compound & space group & case & functional & remark & result \\
\hline
elemental ruthenium & P6$_{3}$/mmc & step edge parallel to [$\bar{1}$2$\bar{1}$0] (vicinal tilt toward (0001)) between (10$\bar{1}$1) terraces, unreconstructed, terrace ending in a close pair of planes, one layer high, from the vicinal (10-12) surface with terraces 6.0 Å wide, lowest-energy edge termination in PBEsol, whose least coordinated atom is Ru with 7 neighbours & LDA on rescaled PBEsol geometries & the same calculation in r2SCAN+rVV10 missed its lab check; depends on the convention for the terraces' area, here their perpendicular projection & formation energy per step-edge period 435 meV; step line energy 162.8 meV/Å \\
ruthenium monoaluminide & Pm$\bar{3}$m & step edge parallel to [001] between (110) terraces, unreconstructed, one layer high, from the vicinal (210) surface with terraces 6.3 Å wide, second lowest-energy edge termination in PBEsol at midway chemical potentials, whose least coordinated atom is Ru with 8 neighbours, with 0.5 fewer Al atoms per period than the crystal and its terraces would have & LDA on rescaled PBEsol geometries & the same calculation in r2SCAN+rVV10 missed its lab check; the unreconstructed terrace may be unstable against steps & step-edge formation energy per repeat (Δμ at the centre of the window between the elemental limits) 1388 meV; step formation energy β per unit length (chemical potentials halfway between the elemental limits) 468.8 meV/Å; formation energy per step period at the chemical potential of elemental ruthenium 1074 meV; formation energy per step period at the chemical potential of elemental aluminum 1702 meV \\
nickel monoaluminide & Pm$\bar{3}$m & step along [010] on the Al-terminated (100) surface, unreconstructed, one layer high, from the vicinal (501) surface with terraces 14.3 Å wide, second lowest-energy edge termination in PBEsol at midway chemical potentials, whose least coordinated atom is Al with 6 neighbours, with 0.5 more Al atoms per period than the crystal and its terraces would have & RPBE on rescaled PBEsol geometries & the same calculation in r2SCAN+rVV10 missed its lab check; may include a rearrangement that the flat terrace's cell can't make; the unreconstructed terrace may be unstable against steps & step-edge formation energy per repeat (Δμ at the centre of the window between the elemental limits) 431 meV; step formation energy β per unit length (chemical potentials halfway between the elemental limits) 147.8 meV/Å; formation energy per step period at the chemical potential of elemental nickel 753 meV; formation energy per step period at the chemical potential of elemental aluminum 109 meV \\
molybdenum & Im$\bar{3}$m & step edge parallel to [0$\bar{1}$1] (vicinal tilt toward (100)) between (211) terraces, unreconstructed, one layer high, from the vicinal (12 5 5) surface with terraces 15.3 Å wide & r2SCAN+rVV10 on rescaled PBEsol geometries & this method missed its lab check; depends on the convention for the terraces' area, here their perpendicular projection & formation energy per step-edge period 503 meV; step line energy 112.9 meV/Å \\
copper & Fm$\bar{3}$m & step edge parallel to [011] between (100) terraces, unreconstructed, one layer high, from the vicinal (5 -1 1) surface with terraces 6.3 Å wide & RPBE on rescaled PBEsol geometries & the same calculation in r2SCAN+rVV10 missed its lab check & formation energy per step-edge period 127 meV; step line energy 48.9 meV/Å \\
iridium & Fm$\bar{3}$m & B-steps, running along a close-packed direction with triangular microfacets, on the (111) surface, unreconstructed, one layer high, from the vicinal (553) surface with terraces 10.2 Å wide & RPBE on rescaled PBEsol geometries & the same calculation in r2SCAN+rVV10 missed its lab check & formation energy per step-edge period 521 meV; step line energy 189.5 meV/Å \\
TiN & Fm-3m & open step along [11-2] on the N-ended (111) surface, unreconstructed, one layer high, from the vicinal (153) surface with terraces 4.5 Å wide, lowest-energy edge termination in PBEsol at midway chemical potentials, whose least coordinated atom is N with 3 neighbours, with 1 fewer N atom per period than the crystal and its terraces would have & PBEsol & the same calculation in r2SCAN+rVV10 missed its lab check; the unreconstructed terrace may be unstable against steps & step-edge formation energy per repeat (Δμ at the centre of the window between the elemental limits) -1146 meV; step formation energy β per unit length (chemical potentials halfway between the elemental limits) -222.2 meV/Å; formation energy per step period at the chemical potential of elemental titanium -3089 meV; formation energy per step period at the chemical potential of elemental nitrogen 798 meV \\
CoSi2 & - & A step (close-packed, with a square microfacet) on the (111) surface, fluorite structure, unreconstructed, terrace ending in a whole Si-Co-Si layer, one layer high, from the vicinal (113) surface with terraces 5.4 Å wide, lowest-energy edge termination in PBEsol at midway chemical potentials, whose least coordinated atom is Si with 5 neighbours, with 1 more Si atom per period than the crystal and its terraces would have & RPBE on rescaled PBEsol geometries & the same calculation in r2SCAN+rVV10 missed its lab check & step-edge formation energy per repeat (Δμ at the centre of the window between the elemental limits) 863 meV; step formation energy β per unit length (chemical potentials halfway between the elemental limits) 226.7 meV/Å; formation energy per step period at the chemical potential of elemental cobalt 1181 meV; formation energy per step period at the chemical potential of elemental silicon 545 meV \\